Simulation summary

1. R8 Si(11-20), 11.7 Å layer with hydrogen surface passivation: GGA-PBEsol ionization energy 4.4 eV
2. HfTiN(010) (Cmmm), film thickness 7.5 Å: r2SCAN+rVV10 work function 3.7 eV
3. Al2B3As5 (Cm), S_As defect (site 4 of 5), 1-in-15 replacement: GGA-PBEsol calculated ε(lowest unoccupied) − ε(highest occupied) 0.000 eV
4. Ba2PdO3(010) (Immm), film thickness 4.1 Å: GGA-PBE conduction band minimum below the vacuum level 2.3 eV
5. Ta (Im-3m), Mn_Ta defect, 1-in-32 replacement: GGA-PBE (remark: doubtful) substitution energy E_sub 0.0 eV
6. CoNiSi4(100) (C2/m), film thickness 12.3 Å: GGA-PBE work function 4.9 eV
7. ordered Sc0.75Al0.25N(11-20) (R-3m), film thickness 6.3 Å: GGA-PBE calculated lowest direct band-gap energy E_dir 1.513 eV
8. Zr2TiS3Se3 (R3): PET-OMAD-S+D3(BJ) (machine-learned potential) arithmetic mean of the Voigt and Reuss shear moduli 32.32 GPa, Young's modulus (Voigt–Reuss–Hill average) 79.01 GPa, elastic constant C11 118.8 GPa, elastic constant C12 27.74 GPa, elastic constant C13 19.63 GPa, elastic constant C33 70.44 GPa
9. Si2CGe(11-20) (R3m), film thickness 6.9 Å: GGA-PBEsol DOS at EF 0.300 states/eV per atom
10. AgInSe2 (P4/nmm), Mn substituting for Ag, 1 in 8: GGA-PBEsol lattice parameter a 3.932 Å, c-axis length 11.32 Å, average bond length at the dopant site (6 nearest neighbors) 2.641 Å, relative change in mean atomic volume -0.026 %
11. CsNaH2O2 (Pm): GGA-PBE average volume per atom 20 Å³/atom
12. In2GaAlO6 (P1), neutral In vacancy (6-fold site), 30-atom cell, from the pure elements: SevenNet-l3i5+D3(BJ) (machine-learned potential) energy of formation 6.9 eV
13. CsKO (F-43m), (110) surface, 9.3 Å film: PBE+D3(BJ) ionization energy 2.2 eV
14. alpha-LiAlO2(11-20), film thickness 7.1 Å: rigid-ion Morse (force field) surface energy γ 2.7 J m-2
15. ordered Sb2Te2.5Se0.5, two-dimensional structure: GGA-PBEsol nearest-neighbor distance averaged over all atoms 2.857 Å, distance between the outermost atomic planes 6.498 Å, lattice parameter a 4.187 Å, unit cell dimension b 10.15 Å, mean interatomic distance between selenium and its 3 nearest neighbouring atoms 2.866 Å, mean interatomic distance between tellurium and its 3 nearest neighbouring atoms 2.980 Å
16. Zn3CdS3Se (Amm2): RPBE calculated energy gap 1.2 eV